First-principles data

When In3Al2B2N7 (I4mm) (at p = 9 GPa) is calculated with PBEsol, the calculated bandgap is 0.00 eV.
We ran r2SCAN on Rb3MnCl5 (I4/mcm) (remark: doubtful) and found that its harmonic mean of the directional hole effective masses is 3.956 m0.
We ran DD-r²SCANH on C6H4ClNO (P21) ((100) in-plane biaxial strain of +2%) and found that its calculated bandgap is 3.56 eV.
We ran PBEsol on Co4N (tetracobalt nitride) (Pm-3m) and found that its mean atomic volume is 10.0 Å³/atom.
When Hf4TeSe3 (C2) (+0.8% biaxial strain in the (010) plane) is calculated with LDA, the calculated bandgap is 0.00 eV.
When Cd2Mg3Se5 (I-4m2) is calculated with GW (G0W0 from HSE06), the calculated lowest direct bandgap is 3.011 eV.
When C8H10N14O4 (P-1) is calculated with HSE06+D3, the calculated lowest direct bandgap is 3.423 eV.
When CuZrF6 (I4/m) is calculated with r²SCAN+D3(BJ), the largest atomic spin magnetic moment is 0.821 μB and the E − E(P-3) is -112.7 meV/atom.
When MgFePd6 (Cmmm) is calculated with r2SCAN, the mean atomic volume is 14.8 Å³/atom.
When C17H15NO4 (P1) is calculated with rVV10 (remark: doubtful: the cell isn't fully relaxed), the calculated lowest direct bandgap is 2.273 eV.
We ran rev-vdW-DF2 on AlP5N5As (P-6m2) and found that its optical reflectivity at a wavelength of 589 nm is 46.95 %, its 589 nm refractive index is 3.244, its optical extinction coefficient at a wavelength of 589 nm is 2.539, its 193 nm refractive index is 1.550 and its optical extinction coefficient at a wavelength of 193 nm is 2.105.
When PuO (R-3m) (+2.4% uniaxial deformation along [1-100]) is calculated with TM (remark: doubtful), the mean density of states in a window of roughly ±0.4 eV centred on EF is 1.136 states/eV per atom.
We ran r²SCAN+rVV10 on Cd2PbO4 (Pbam) and found that its calculated bandgap is 0.20 eV. Measurements on Cd2PbO4 (amorphous) find an optical gap of 1.8 eV.
When ZnBAsO5 (P3121) is calculated with HSE06, the calculated lowest direct bandgap is 3.807 eV.
When hexagonal lanthanum sesquioxide (P-3m1) (under +1.2% shear between [0001] and [1-100]) is calculated with TASK (remark: doubtful), the harmonic mean of the directional hole effective masses is 1.996 m0.
We ran PBEsol on Sc6O6SeS2 (P-31m) and found that its mean atomic volume is 13.5 Å³/atom.